Computed values

crystal, symmetry, system, method, remark, result
Ta₃TiVC₅, "I4mm, tetragonal", -, PET-OMAD-S (machine-learned potential), -, G_VRH 170.2 GPa; E_VRH 426.7 GPa; C11 516.3 GPa; C12 239.2 GPa; C13 119.4 GPa; C33 609.8 GPa
Al₂Ge₂O₇ (010) surface, "P2₁/c, monoclinic", slab thickness = 14.4 Å, r2SCAN meta-GGA, -, surface energy per unit area 1.20 J/m^2
InSiS₃, "C2/m, monoclinic", "sheet, 2-layer", r2SCAN+D3(BJ), -, ionisation energy 6.28 eV
infinite-layer barium cuprate, -, -, r2SCAN meta-GGA, -, C33 178.3 GPa; C44 54.46 GPa; Poisson's ratio νH in the Hill approximation 0.267; longitudinal acoustic velocity (polycrystalline average) 5.496 km s⁻¹; polycrystalline transverse sound velocity 3.099 km s⁻¹; θD from the mean sound velocity 415.5 K
Pd2Cu7Al2Sn, Imm2, -, PET-OMat-S (machine-learned potential), -, polycrystalline transverse sound velocity 2.010 km s⁻¹; θD from the mean sound velocity 282.6 K
Ca₆NiRhCu₂, "Pm, monoclinic", -, MS-PBEl, doubtful: it includes the strain energy of another functional's geometry, formation energy referenced to the P21/m phases of Ca₃RhCu and Ca₃NiCu 1.303 meV atom⁻¹
AuIn₂Sn₂Sb, "R3̄m, rhombohedral", -, GGA-PBEsol, -, ΔHf -0.05 eV atom⁻¹
LiAgAl₂Se₄, "I4̄, tetragonal", -, GGA-PBEsol, -, ΔHf -0.82 eV atom⁻¹
AlB2-type scandium diboride (101̄1) surface, -, slab thickness = 8.5 Å, r2SCAN meta-GGA, -, average nearest-neighbor distance 1.984 angstrom; separation of the film's two opposite outermost atomic planes 6.736 angstrom; shortest interatomic contact 1.743 angstrom
CdZn5S5Se, Cm, "neutral S interstitial, 36-atom cell, from the pure elements", HSE06 hybrid DFT, -, E_form 1.81 eV
CsMgKTe2, C2/m, -, PET-OMAD-S (machine-learned potential), -, ΔHf -0.99 eV atom⁻¹
TiTaAl₂, "P4/mmm, tetragonal", -, r2SCAN meta-GGA, -, lattice parameter a 3.986 angstrom; c-axis lattice parameter 4.079 angstrom
SbSe, "C2/m, monoclinic", "sheet, 2-layer", r2SCAN+D3(BJ), -, calculated band gap Eg 0.00 eV
Pd₂AsTe (010) surface, "P2₁/c, monoclinic", slab thickness = 9.7 Å, HSE06 hybrid DFT, -, density of states N(E) averaged over approximately EF ± 0.2 eV 0.403 states/eV per atom
RbTlS, P3m1, "(11-20) surface, 10.7 Å film", TASK, -, electron affinity χ 0.71 eV
K2MoO3S, P-1, "F substituting for S, 1 in 4", HSE06 hybrid DFT, -, calculated width of the largest electronic gap close to EF 2.302 eV; calculated energy separation between the highest filled and lowest empty states 1.986 eV; total spin magnetic moment of the cell 1 Bohr magnetons; maximum local spin moment 0.396 Bohr magnetons
Ti₄W, "P2₁/m, monoclinic", -, PET-MAD-S 1.6 (machine-learned potential), -, lowest zone-centre optic mode frequency (negative when imaginary) 89.35 cm⁻¹
Ag2GeTe3, Imm2, "(100) surface, 8.9 Å film", DFT-LDA, doubtful: it includes the strain energy of another functional's geometry, surface energy per unit area 0.36 J/m^2
La₆GaSb₂, -, "(10-10) film, ≈15-Å-thick layer, indices in the ordered crystal's lattice basis", r2SCAN meta-GGA, -, electron work function 2.96 eV
Sc₄PdZnGa₂ (112̄0) surface, "R3̄m, rhombohedral", slab thickness = 9.3 Å, r2SCAN meta-GGA, -, electron work function 3.73 eV
wolframite-type GaTaO4, P2/c, "Sr substituting for Ta, 1 in 4", r2SCAN meta-GGA, -, average bond length at the dopant site (6 nearest neighbors) 2.561 angstrom; ΔV_atom/V_atom 3.798 %
Y₄AgZn (110) surface, "P4/mmm, tetragonal", slab thickness = 10.0 Å, HSE06 hybrid DFT, -, density of states N(E) averaged over approximately EF ± 0.2 eV 0.908 states/eV per atom
NiCuAl₃, "P3m1, trigonal", -, HSE06 hybrid DFT, -, density of states N(E) averaged over approximately EF ± 0.4 eV 0.158 states/eV per atom
Zn5SSe3Te, Cm, "neutral Te interstitial, 30-atom cell, from the pure elements", HSE06 hybrid DFT, doubtful: it includes the strain energy of another functional's geometry, E_form 3.04 eV